Computed values

Task: estimate the PBEsol on r2SCAN+rVV10 geometries result for the 5-cation-layer free-standing R3 HfO₂(111) slab (indexed on a 5.1 × 5.1 × 5.1 Å cell, with 2 × (O replaced by NH) on each face per 44 Å² cell, faces named by its polarization as cut) (remark: not checked against measurements; the film left that phase as it relaxed, and what it became depends on the search; rough, as the bare film leaves this phase).
Answer: surface functionalization energy per O replaced by NH (from the bare film, reactant NH₃, byproduct H₂O, negative if downhill) 0.940 eV

Task: estimate the PBEsol on r2SCAN+rVV10 geometries result for a free-standing (010) slab of polar orthorhombic (Pca21) Hf₀.₅Zr₀.₅O₂ with 6 cation layers (P ∥ c, alternating Hf/Zr planes, 1 NH₃(ads)/27 Å² on each face) (remark: not checked against measurements; the bare film is only metastable).
Answer: reaction energy per NH₃ taken up by the bare film (negative if exothermic) -1.526 eV

Q: What does HSE06 on r2SCAN+rVV10 geometries give for a slab model of the tetragonal ZrO₂ (001) surface (P42/nmc, free-standing, 6 cation layers) (orientation given for a 3.6 × 3.6 × 5.2 Å bulk cell, top and bottom each with 1 × (O exchanged for 2 Cl) per 26 Å²) (remark: not checked against measurements; the bare film is only metastable; it may have no barrier to the lower form; only metastable)?
A: The ΔE_rxn per O exchanged for 2 Cl (clean-slab reference, HCl consumed, H₂O formed, negative if favored) is -0.168 eV and the ionisation energy minus that of the adsorbate-free film (taken from the bulk valence band edge, mean of both sides) is 1.32 eV.